DFT results

HSE06 + spin-orbit coupling run on Bi₂Ge₃S₆ (C2/m, #12), hole-type charge carriers finished: thermopower at 600 K for a doping level of 1e+18 cm⁻³ = 212 μV K⁻¹, thermopower at 600 K for a doping level of 1e+19 cm⁻³ = 340 μV K⁻¹, thermopower at 600 K for a doping level of 1e+20 cm⁻³ = 188 μV K⁻¹, thermopower at 600 K for a doping level of 1e+21 cm⁻³ = 54 μV K⁻¹
r2SCAN + spin-orbit coupling run on Li₂Si (R3̄m, #166), hole-type charge carriers (remark: The undoped crystal's own electrons and holes change the coefficient by 10 μV/K or more up to 10²¹ per cm³ at 300 K, up to 10²¹ at 600 K and up to 10²¹ at 900 K, and the second set's often at heavier doping and lower temperature too. Those values, of which some even have their sign reversed, hang on the overlap, and on giving electrons and holes the same relaxation time. r2SCAN can close a real gap. HSE06 gives these bands no gap) finished: thermopower at 600 K for a doping level of 1e+18 cm⁻³ = -5 μV K⁻¹, thermopower at 600 K for a doping level of 1e+19 cm⁻³ = -5 μV K⁻¹, thermopower at 600 K for a doping level of 1e+20 cm⁻³ = -5 μV K⁻¹, thermopower at 600 K for a doping level of 1e+21 cm⁻³ = -6 μV K⁻¹
HSE06 + spin-orbit coupling run on BaTeS₂ (Imm2, #44), hole-type charge carriers finished: thermopower at 600 K for a doping level of 1e+18 cm⁻³ = 546 μV K⁻¹, thermopower at 600 K for a doping level of 1e+19 cm⁻³ = 350 μV K⁻¹, thermopower at 600 K for a doping level of 1e+20 cm⁻³ = 172 μV K⁻¹, thermopower at 600 K for a doping level of 1e+21 cm⁻³ = 71 μV K⁻¹
r2SCAN + spin-orbit coupling run on MgZnSi₂P₄ (I4̄, #82), negative charge carriers (e⁻) finished: thermopower at 600 K for a doping level of 1e+18 cm⁻³ = -473 μV K⁻¹, thermopower at 600 K for a doping level of 1e+19 cm⁻³ = -282 μV K⁻¹, thermopower at 600 K for a doping level of 1e+20 cm⁻³ = -145 μV K⁻¹, thermopower at 600 K for a doping level of 1e+21 cm⁻³ = -65 μV K⁻¹